{"compound": "surface-fluorinated (-111)-oriented monoclinic HfO2 (fluorine areal density 18.3 nm⁻²)", "system": "surface Hf atom (bonded to 3 O and 4 F, and to N of the adsorbate; 2.2 Å below the adsorbate-free surface's top heavy atom) beside intact adsorbed N2H4, areal coverage of 0.76 per square nanometer", "method": "r2SCAN+rVV10", "remark": "the surface is metastable, as it has a lower form; a bond of the surface opens", "Hf-O bond length (min) [Å]": 1.95, "longest Hf–O bond [Å]": 2.31, "Hf-F bond length (min) [Å]": 2.05, "longest Hf–F bond [Å]": 2.35, "substrate–adsorbate bond distance d(Hf–N) [Å]": 2.42}